[PET-OMAD-S (machine-learned potential)] C2Ge2Si3Sn in Cmm2, no. 35: shear modulus (Hill average) = 47.40 GPa, Young's modulus (Hill average) = 123.2 GPa, Poisson's ratio (Hill average) = 0.299, longitudinal speed of sound in a polycrystal = 5.900 km/s, transverse speed of sound in a polycrystal = 3.158 km/s, elastic Debye temperature = 414.5 K
[MACE-MPA-0 (machine-learned potential)] Ta3SnTe6 in P63/mcm: volume = 29.6 Å³/atom
[DFT-PBE] AsClHg2 in R3m, no. 160: lattice constant a = 4.544 Å, lattice constant c = 21.70 Å, density = 6.566 g/cm³, mean distance to the nearest neighbour = 2.669 Å
[PET-MAD-S 1.6 (machine-learned potential)] C3Sc4 in R-3m, no. 166: elastic constant C44 = 75.83 GPa, Poisson's ratio (Hill average) = 0.290, longitudinal speed of sound in a polycrystal = 7.705 km/s, transverse speed of sound in a polycrystal = 4.191 km/s, elastic Debye temperature = 551.0 K
[DFT-PBE] Al2LiNaS4 in C222_1, no. 20 (remark: doubtful: it includes the strain energy of another functional's geometry): energy of formation = -1.22 eV/atom
[RPBE] AgKTe in P4/nmm, no. 129, uniaxial strain ε = +1.5% along [100]: theoretical band gap = 0.98 eV
[AM05] wurtzite indium monoantimonide in P6_3mc, no. 186, +2% equibiaxial strain in (10-10): energy relative to the unstrained cell = 6.267 meV/atom, mean in-plane stress, positive in tension = 1.519 GPa
[rev-vdW-DF2] InO4ScZn in R3m, no. 160, +1.5% equibiaxial strain in (0001): theoretical smallest direct gap = 1.611 eV
[RPBE] NbTe2 (niobium(IV) telluride) in R3m, no. 160 (remark: doubtful: it includes the strain energy of another functional's geometry): energy of formation = -0.42 eV/atom
[HSEsol] AlGa2O6Sc in R3, no. 146, -3% equibiaxial strain in (0001): theoretical band gap = 5.72 eV
[EAM (force field)] Co2Fe3 in Fmmm, no. 69, +0.75% equibiaxial strain in (001): energy relative to the unstrained cell = 1.371 meV/atom, mean in-plane stress, positive in tension = 2.511 GPa
[DFT-PBE] Hf2O9Pb3Zr in Pm, no. 6: volume = 14.7 Å³/atom